Computed values

formula  space group  system  theory  remark  log10 of the solubility in Cl atoms per host atom (100 °C)  log10 of the solubility in Cl atoms per host atom (400 °C)  log10 of the solubility in Cl atoms per host atom (800 °C)
gold  No. 225  Cl at a vacancy trap site, vacancies in equilibrium, under 1 bar of Cl2, if no compound forms  PBEsol on rescaled r²SCAN geometries  not checked against measurements  -19.5  -12.5  -9.2
Nb4N3  No. 139  chlorine interstitial (Cl_i), under 1 bar each of HCl and H2, if no compound forms  RPBE on rescaled r²SCAN geometries  not checked against measurements  -60.2  -36.0  -24.8